First-principles data

monoclinic K2CaSn2S4 (C2/m) | r2SCAN+rVV10 | hole density-of-states effective mass: 1.7 m₀ | effective valence band density of states (300 K): 5.8e+19 cm⁻³ | E(VB) − E(VB−1): 1.21 eV